Relaxed structures from a DFT study of the gas-phase protolysis RhCl3 + PH3 → Rh(PH2)Cl2 + HCl

They can include metastable forms and fragments. Learned potentials proposed many of the starting structures.

A free molecule (2 Cl, 2 H, 1 P and 1 Rh atoms, triplet), relaxed in ωB97X-D3(BJ):
6
pbc="F F F"
Rh -1.002 -0.751 0.173
Cl 0.284 -2.569 0.31
Cl -2.416 0.923 -0.245
P 0.661 0.563 0.3
H 0.569 1.777 -0.408
H 1.903 0.057 -0.131

A free molecule (2 Cl, 2 H, 1 P and 1 Rh atoms, singlet), relaxed in ωB97X-D3(BJ):
6
pbc="F F F"
Rh -0.802 -0.111 0.983
Cl -0.152 1.855 1.812
Cl -1.305 -2.214 0.44
P 0.216 0.226 -0.851
H 0.746 -0.886 -1.533
H 1.297 1.129 -0.851

The reactants' complex (3 Cl, 3 H, 1 P and 1 Rh atoms, singlet), relaxed in ωB97X-D3(BJ):
8
pbc="F F F"
Rh -0.042 0.593 1.181
Cl 1.728 1.412 0.136
Cl 1.042 -1.134 2.181
Cl -1.509 2.159 0.437
P -0.249 -0.526 -0.627
H 0.827 -1.371 -0.918
H -0.434 0.25 -1.776
H -1.362 -1.384 -0.614
